Calculated properties

At the PBEsol level, Cs2LiAlH6 (Fm-3m, No. 225) shows an elastic constant C44 of 30.37 GPa, a median energy of the optical transitions of 6.236 eV and a Poisson's ratio (Hill average) of 0.346.
According to r2SCAN, Lu6Al2O (Fm-3m, No. 225) has a formation energy of -0.86 eV/atom.
At the PBEsol+SOC level, AlB2-type TaB2 (P6/mmm) (-1.5% biaxial strain in the (10-10) plane) shows a density of states within about 0.2 eV of the Fermi level of 0.320 states/eV per atom and a mean Fermi velocity of 8.715 10⁵ m/s.
According to HSE06, CdLaAu2Zn2 (P-3m1, No. 164) (+1.5% [11-20] uniaxial strain) has a density of states within about 0.2 eV of the Fermi level of 0.438 states/eV per atom, an energy relative to the unstrained cell of 1.416 meV/atom and a uniaxial stress, positive in tension of 1.360 GPa.